DFT results

crystal; method; remark; reaction energy with each species adsorbed separately [eV]
the reaction Ru(C2H5)* → Ru(C2H4)* + H* on Ru(0001); rev-vdW-DF2; this method puts whole depositions too far uphill; -0.35